Calculated properties

compound & space group & method & position of the main maximum of −Im(1/ε) in TD-DFT [eV] \\
\hline
VS2 & I-4m2 & time-dependent r2SCAN & 22.6 \\
WIrB₄ & Pmma & time-dependent r2SCAN & 26.6 \\
Re₈RuOs & Amm2 & time-dependent r2SCAN & 29.0 \\
WIrBe₂ & Fm3̄m & time-dependent r2SCAN & 24.9 \\